First-principles data

Formula; Symmetry; Case; Functional; Remark; Result
WMo2Ge4Si2; #42; (010) surface, 12.1 Å film; DFT-LDA; -; theoretical Eg 0.00 eV
RuIr5; #65; (100) surface, 3.8 Å film; r2SCAN meta-GGA; -; density of states N(E) averaged over approximately EF ± 0.2 eV 1.859 states/eV per atom
ScCo2ZnGe2; P-3m1; Mg substituting for Zn, 1 in 6; DFT (PBEsol); -; energy of substitution 0.05 eV
Sc2BiSbS4; #5; -; DFT-LDA; doubtful: it includes the strain energy of another functional's geometry; energy of mixing ΔE_mix (reference states: ScBiS2 and ScSbS2, both in space group C2/c) -0.158 meV/atom
LaZnNiGe2; I-4m2; (100) surface, 6.2 Å film; DFT (PBEsol); doubtful; density of states N(E) averaged over approximately EF ± 0.2 eV 0.643 states/eV per atom
VNbO4; #187; -; HSE06+D3(BJ); -; "density of states N(E) averaged over approximately EF ± 0.4 eV 0.093 states/eV per atom; spin polarization near the Fermi level -14.59 %; maximum local spin moment 1.015 Bohr magnetons"
PtMn; #123; substitutional Pd impurity at the Mn site, 1 in 16; HSE06 hybrid DFT; not the ground state; "density of states N(E) averaged over approximately EF ± 0.4 eV 0.245 states/eV per atom; spin polarization near the Fermi level -19.21 %; net spin magnetization integrated over the cell 69.83 Bohr magnetons; maximum local spin moment 4.337 Bohr magnetons"
Mg14YSn; #38; -; optB88-vdW; -; density of states N(E) averaged over approximately EF ± 0.4 eV 0.452 states/eV per atom
ZrTi2Pd4Sb4; #121; -; PET-MAD-S 1.6 (machine-learned potential); -; bulk modulus K 100 GPa
PdNi2Ge2Si; #99; -; MACE-MPA-0 (machine-learned potential); -; "elastic constant C44 36.55 GPa; isotropic Poisson ratio (VRH) 0.357; polycrystalline longitudinal elastic wave velocity vl 4.649 km s⁻¹; transverse sound velocity vt of the polycrystalline aggregate 2.194 km s⁻¹; θD from the mean sound velocity 303.8 K"
CaAuP; #194; (11-20) surface, 4.2 Å film; DFT (PBEsol); -; electron affinity χ 3.37 eV
Li2SeO4; P4122; -; DFT (PBEsol); -; "mass density 3.815 g/cc; avg. NN distance rNN 1.819 angstrom; lattice constant a 5.875 angstrom; c-axis lattice parameter 7.912 angstrom; average distance from Se to its 6 nearest neighbors 1.839 angstrom"
BaNiRuGe2; #119; -; SevenNet-l3i5 (machine-learned potential); doubtful: it relaxed to a cell whose proportions differ from the given one's by over 8%; bulk modulus K 55 GPa
La5As4Sb; #71; substitutional Ge impurity at the As site (site 1 of 2), 1 in 12; optB88-vdW; -; density of states N(E) averaged over approximately EF ± 0.4 eV 0.332 states/eV per atom
Mg2Cd2SeTe3; #6; -; BLYP+D3; -; V/N 32.8 Å³ per atom
WAl12; Im-3; Pb substituting for W, 1 in 4; HISS; -; density of states N(E) averaged over approximately EF ± 0.4 eV 0.236 states/eV per atom
AgCuIn2Bi2; #22; (110) surface, 4.8 Å film; DFT-LDA; doubtful: it includes the strain energy of another functional's geometry; surface energy σ 0.51 J/m2
Mn3AgN; #115; neutral N vacancy, 30-atom cell; r2SCAN meta-GGA; -; "density of states N(E) averaged over approximately EF ± 0.4 eV 0.459 states/eV per atom; net spin magnetization integrated over the cell 0.001 Bohr magnetons; maximum local spin moment 3.747 Bohr magnetons"
ScHf4Rh5; #123; (101) surface, 12.6 Å film; HSE12s; -; density of states N(E) averaged over approximately EF ± 0.2 eV 0.567 states/eV per atom
ZnAl3; #123; (110) surface, 4.0 Å film; DFT (PBEsol); doubtful; density of states N(E) averaged over approximately EF ± 0.2 eV 0.438 states/eV per atom
PbSbO2I; -; film, in (110) orientation,, about 11 Å thick (on the ordered crystal's own axes), with Cl for the outermost I; rMS-RPBEl; -; electron affinity χ 3.01 eV
Cu3AsS4; #215; substitutional Pb impurity at the As site, 1 in 4; r2SCAN meta-GGA; -; density of states N(E) averaged over approximately EF ± 0.4 eV 0.394 states/eV per atom
Nb8V2Mo; #12; (001) surface, 10.6 Å film; HSE06 hybrid DFT; -; theoretical Eg 0.00 eV
Mg3YPd4; #123; substitutional Zr impurity at the Y site, 1 in 4; r2SCAN meta-GGA; -; energy of substitution 0.34 eV